Computed values

r2SCAN molecular dynamics gives one impact of a neutral 15 eV Ar atom on F-passivated 2×1 Si(100) surface with each dimer atom capped by a single F (θ_i = 0°, aim point 0.1 Å off the centre of the largest gap between the top atoms, impact parameters 1.89 Å to Si (1.2 Å below the top) and 0.15 Å to Si (2.5 Å below the top), T = 0 K, at the instant of maximum force on the projectile) (remark: one trajectory, not a mean) a force F exerted on the projectile of 11.4 eV/Å, a projectile–Si nearest-neighbor distance of 1.90 angstrom, a projectile depth coordinate measured from the host's highest atom (positive into the solid) of 0.71 angstrom and a projectile KE of 4.23 eV.